First-principles data

formula	symmetry	functional	result	lab value
Cu3H2Mo2O10	No. 2	r2SCAN+U	density 4.36 g/cm³; energy above competing phases 0 meV/atom	Cu3H2Mo2O10 (lindgrenite, P21/c): density 4.26 g/cm³ (single crystal, measured specific gravity)
CuHg2Se3 (copper mercury selenide)	No. 44	r2SCAN	density 7.49 g/cm³; energy above competing phases 32 meV/atom; states at Fermi level 0.50 per eV per atom	-
Sc3SiTe2	Immm	r2SCAN+rVV10	density 4.89 g/cm³; energy above competing phases 21 meV/atom; cohesive energy 4.94 eV/atom; states at Fermi level 0.40 per eV per atom	-
NbTe5 (niobium telluride)	No. 63	vdW-DF3-opt2	density 6.58 g/cm³; energy above competing phases 65 meV/atom; states at Fermi level 0.53 per eV per atom	-
Ba3GeO	No. 62	r2SCAN+rVV10	density 5.46 g/cm³; energy above competing phases -34 meV/atom; cohesive energy 4.28 eV/atom	-
huntite C4CaMg3O12	-	r2SCAN	density 2.89 g/cm³; energy above competing phases 5 meV/atom; cohesive energy 5.85 eV/atom	density 2.88 g/cm³ (huntite, X-ray)
Zr-Pb-Sn compound Zr5Pb3Sn	No. 193	r2SCAN	density 9.57 g/cm³; energy above competing phases -6 meV/atom; cohesive energy 4.92 eV/atom; states at Fermi level 0.49 per eV per atom	-
BaLaGaO4 (barium lanthanum gallium oxide)	No. 19	r2SCAN	density 6.33 g/cm³; energy above competing phases -19 meV/atom; cohesive energy 5.87 eV/atom	-
CdBeS2 (cadmium beryllium sulfide)	No. 122	r2SCAN+rVV10	density 4.09 g/cm³; energy above competing phases 29 meV/atom; cohesive energy 3.82 eV/atom	-
K2ZrTe3 (potassium zirconium telluride)	No. 14	r2SCAN	density 4.12 g/cm³; energy above competing phases -19 meV/atom; cohesive energy 3.59 eV/atom	-
BaSrPb2O6 (barium strontium lead oxide)	No. 225	r2SCAN	density 7.89 g/cm³; energy above competing phases 76 meV/atom; cohesive energy 4.50 eV/atom; states at Fermi level 0.08 per eV per atom	-
MgRu2Sb (magnesium ruthenium antimonide)	No. 225	r2SCAN	density 9.46 g/cm³; energy above competing phases 39 meV/atom; cohesive energy 4.44 eV/atom; states at Fermi level 0.35 per eV per atom	-
CaPd3O4 (calcium palladium oxide)	No. 223	r2SCAN	density 7.35 g/cm³; energy above competing phases -104 meV/atom; cohesive energy 4.57 eV/atom; states at Fermi level 0.13 per eV per atom	-
YZr2N3 (yttrium zirconium nitride)	No. 139	r2SCAN	density 6.77 g/cm³; energy above competing phases 46 meV/atom; cohesive energy 6.89 eV/atom; states at Fermi level 0.25 per eV per atom	-
MgO	Fm-3m	r2SCAN+U+rVV10	density 3.62 g/cm³; energy above competing phases -1578 meV/atom	density 3.6 g/cm³ (periclase, 298 K)
Li4UO5	I4/m	r2SCAN+U	density 5.78 g/cm³; energy above competing phases -21 meV/atom	-
MnFe3Si4 (manganese iron silicide)	No. 146	r2SCAN	density 6.25 g/cm³; energy above competing phases 26 meV/atom; cohesive energy 4.77 eV/atom; states at Fermi level 0.53 per eV per atom	-
Ho2SnI2 (holmium tin iodide)	No. 166	r2SCAN+rVV10	density 6.77 g/cm³; energy above competing phases -12 meV/atom	-
CdGaSbTe	R3m	r2SCAN+rVV10	density 5.70 g/cm³; energy above competing phases 42 meV/atom; cohesive energy 2.72 eV/atom	-
La-Zn compound LaZn5	No. 191	r2SCAN	density 7.22 g/cm³; energy above competing phases 1 meV/atom; cohesive energy 2.23 eV/atom; states at Fermi level 0.34 per eV per atom	-
MgFe2PdO6 (magnesium iron palladium oxide)	No. 146	r2SCAN	density 5.48 g/cm³; energy above competing phases 51 meV/atom; cohesive energy 4.77 eV/atom	-
Ni-Rh-Ga compound NiRh2Ga3	No. 123	r2SCAN	density 10.07 g/cm³; energy above competing phases 31 meV/atom; cohesive energy 4.60 eV/atom; states at Fermi level 0.46 per eV per atom	-
Nd-Zn-Ga compound Nd2Zn2Ga3	No. 63	r2SCAN	density 7.08 g/cm³; energy above competing phases 6 meV/atom; states at Fermi level 0.45 per eV per atom	-
half-Heusler MgNiSb	-	r2SCAN	density 6.19 g/cm³; cohesive energy 3.41 eV/atom; states at Fermi level 0.476 per eV per atom	-